DFT results

At the GGA-PBEsol level, Ag<sub>3</sub>AuInNi<sub>6</sub>Sn (space group P3m1) shows a stiffness matrix element C33 of 223.9 GPa, a stiffness matrix element C44 of 37.03 GPa, a maximum phonon frequency at Γ (simulation cell) of 302.0 cm-1, a mixing energy relative to Ni<sub>6</sub>AuAg<sub>3</sub>In<sub>2</sub> and Ni<sub>6</sub>AuAg<sub>3</sub>Sn<sub>2</sub> in the P3m1 structure of -0.858 meV atom⁻¹, a Poisson's ratio (Voigt–Reuss–Hill average) of 0.347 and a polycrystalline longitudinal elastic wave velocity v<sub>l</sub> of 4.396 km/s.